Simulation summary

rhombohedral La8SiP3Cl4 in R-3m by r2SCAN+rVV10 => minimum La–P interatomic distance 2.90 Å, minimum La–Si interatomic distance 2.94 Å, minimum La–Cl interatomic distance 3.07 Å
monoclinic Ca3CuGe3 in C2/m by r2SCAN => unscreened plasma frequency 2.62 eV, root mean square (RMS) electron velocity on the Fermi surface 4.92 ×10⁵ m/s, electrical resistivity times electron MFP 36.8 ×10⁻¹⁶ Ω m², smallest principal plasma frequency 1.60 eV, Drude plasma energy (maximum over directions) 3.58 eV, resistivity scaling figure of merit ρλ for the best axis 21.5 ×10⁻¹⁶ Ω m²
monoclinic ScUBr6 in C2/m by r2SCAN+rVV10 => valence band DOS mass 27 m_0, effective density of states in the valence band at 300 K 3.5e+21 per cm³, ΔE to next VB (same spin) 0.00 eV
SrCrSn2F8 in Pmmm by r2SCAN+U => magnetization M 0.00 μ_B/atom
monoclinic Ca2Pt2Sn in C2/c by r2SCAN => formation enthalpy -1.02 eV per atom
monoclinic SnSbS2Br in P21/m by r2SCAN+rVV10 => minimum Sb–S interatomic distance 2.53 Å, minimum Sn–S interatomic distance 2.62 Å, minimum Sb–Br interatomic distance 2.93 Å
YCuGe in P63/mmc by r2SCAN => ρ × λ (worst axis) 63.8 ×10⁻¹⁶ Ω m²
orthorhombic ScZr in Pnma by r2SCAN => wavelength of the dip in R(λ) 540 nm, minimum reflectance of the dip 55 %